Q: What does DFT-r2SCAN give for Ag3RuO3F3 (space group R3)?
A: The DOS at the Fermi level is 0.40 per eV per atom.

Q: What does DFT-r2SCAN give for AlB2-type MnB2 (space group P6/mmm)?
A: The DOS at the Fermi level is 0.076 per eV per atom.